Computed values

A C atom (in C5H7O2; bonded to 3 H and C; one of 2 alike) of reacted acetylacetone (enol) (split into C5H7O2 (on C and Si) and H (on C)) on 4H-SiC slab with a bare (11-20) face (adsorbate coverage of 0.93 per nm²) was studied in r2SCAN on r2SCAN+rVV10 geometries (remark: other products may be lower), where its Bader charge on C in the ground state equals 0.07 e, its C Bader charge (core-hole state, incl. hole charge) equals -1.08 e and its adsorbate's uptake of Bader electrons in response to core ionisation (overstates the charge transfer) equals 0.23. Cu(CF3C(O)CC(CF3)O)(hfac) adsorbed on Al/Cu-terminated θ-CuAl2(101) (hfac: hexafluoroacetylacetonate) was studied in rev-vdW-DF2 (remark: the surface itself rearranges), where its q_ads (Bader) equals -3.28 e, its work function change upon adsorption at one adsorbate per 1.88 nm² equals 0.61 eV and its highest-frequency harmonic mode of the adsorbate equals 3127 cm-1. Within BEEF-vdW on rev-vdW-DF2 geometries, an ordered monolayer of the thiol C11H25NS (R-SH → RS* + ½ H2, R = 11-aminoundecyl) on clean rhodium (111) surface (surface density 4.6 molecules per nm², 2 in each cell) (remark: not checked against measurements) is found to have an energy of reaction per attached molecule starting from the unfunctionalised substrate and the gas (negative if downhill) of -2.14 eV and a bare-surface work function Φ0 of 5.36 eV. Ti_{Al}-Ge_{Al} in aluminium nitride (AlN) (charge +1, spin 1/2, about Cs symmetry, nucleus: Ti with 4 N at 1.95 to 2.11 Å, part of the defect and with the most spin) was studied in r2SCAN on HSE06 geometries (remark: transition-metal guests' couplings missed their lab check; the orbital term is left out, and may be large; in a test radical the isotropic part was over 25% off the all-electron value), where its dipolar hyperfine constant T for ⁴⁷Ti (A∥ = a_iso + 2T) equals 14.2 MHz. The point defect Co_{Al} in rhombohedral perovskite lanthanum aluminium oxide (total spin moment of 2 μB in the 0 charge state and 3 μB in the -1 charge state, with a metastable structure in the 0 charge state) was studied in r2SCAN (remark: a lower electronic state was found; such barriers missed their lab check, and real ones can be far lower), where its classical thermal barrier for electron capture from the 1D configuration-coordinate model, starting charge state 0 equals 0.56 eV, its Marcus barrier for conduction-band electron capture by the 0 charge state equals 0.61 eV, its ΔEb for hole capture, q = -1 (classical, from potential energy curves along the configuration coordinate) equals 0.17 eV and its hole capture barrier from Marcus theory (initial charge state -1) equals 0.13 eV. the aqueous cleavage of the Ti-O bond of Ti(OSiH3)2(OH)-OSiH3 (a cluster model of a silicate of Ti) by HF (3 further explicit waters, etchant at 1 mol/L, a path on which the metal first binds the new group) was studied in ωB97M-V/SMD//B3LYP-D4 (remark: this method missed its lab check; includes the metal's uptake of water; the metal may hold too few waters; forms with a further bridge, which can be much lower, were left out), where its relative free energy of the product complex (PC) at 25 °C, with the sum of the isolated reactants set to zero equals -8.5 kJ/mol. Within TASK on r2SCAN+rVV10 geometries, Mo-site-doped 2H-MoS2 (P63/mmc) with an atomic ratio Re/(Mo + Re) of 3.12% (5.8×10²⁰ cm⁻³) (layered bulk, neutral dopants in a periodic supercell, undoped r2SCAN+rVV10 lattice parameters, without SOC) (remark: the same calculation in HSE06 missed its lab check; the sampled k-points may miss some valleys) is found to have an electron effective mass from the plasma frequency (undoped host in jellium, same n) of 0.728 m_e and a bare plasma frequency ωp of the dopant-free host with equally many electrons in jellium of 1.04 eV. An O atom (bonded to 2 In and 2 Zn; 2.80 Å from the defect) at an O vacancy (charge +2; the missing O was bonded to 2 In, 1 Ga and 1 Zn; nearest metals Ga at 2.1 Å, Zn at 2.4 Å, In at 2.4 Å, In at 2.7 Å and Ga at 3.0 Å) in amorphous phase of In-Ga-Zn-O with 2:1:2 cation stoichiometry was studied in HSE06 on r2SCAN geometries (remark: such values missed their lab check; a learned potential made the glass; includes a lasting rearrangement of the glass), where its ¹⁷O QCC (C_Q) equals -2.25 MHz. The reaction O-H* + GaCl3 → O-GaCl2* + HCl (first ligand exchange) on OH-functionalized amorphous InGaZnO4 (6.9 groups/nm²) (in-plane supercell area of 1.16 nm²) was studied in r2SCAN+rVV10 (remark: not checked against measurements; one patch of a glass that a learned potential made), where its energy of the separated products relative to the separated reactants equals -0.88 eV, its overall reaction energy at the most favourable site found (isolated reactants → isolated products) equals -0.97 eV, its energy of reaction with all products still adsorbed, relative to the isolated reactants equals -1.31 eV and its E_des of the gas-phase product equals 0.43 eV. Within HSE06 on r2SCAN geometries, Mg on Si's site at the 90° Shockley partial in Si (Fd-3m) (Burgers vector 1/6⟨112⟩, line along ⟨110⟩, glide plane (111), core structure: glide set, with the single-period reconstruction, one defect per 15.4 Å of line) (remark: the same calculation in r2SCAN missed its lab check) is found to have a binding energy to the dislocation (positive = attractive) for a mid-gap Fermi level, charge state 0 at the core and -1 in the bulk of 1.56 eV, a defect–dislocation binding energy for q = 0, positive for attraction of 1.69 eV, a defect–dislocation binding energy for q = -1, positive for attraction of 1.26 eV and a defect–dislocation binding energy for q = -2, positive for attraction of 1.23 eV. Within HSE06, Sn_{Si}-S_{O} in alpha-quartz silicon(IV) oxide (P3_221) (charge +1, spin 1/2, about C1 symmetry, nucleus: O with 2 Si at 1.62 Å, 3.3 Å from the atom with the most spin) is found to have an integrated p spin density inside the atomic PAW sphere of 0.009 electrons. Within harmonic transition-state theory on RPBE//rev-vdW-DF2, RuCl2(CO)3_ads + Al_ads → RuCl(CO)3_ads + AlCl_ads on (Al,Ru)-terminated RuAl(110) is found to have a lg(kf/s⁻¹) at 200 °C, site-normalised, unit coverages of 8.7, a lg(kf/s⁻¹) at 300 °C, site-normalised, unit coverages of 9.4, a lg(kf/s⁻¹) at 400 °C, site-normalised, unit coverages of 10.0 and a log10(k_rev/s⁻¹) at 300 °C, per site at unit coverages of -1.3.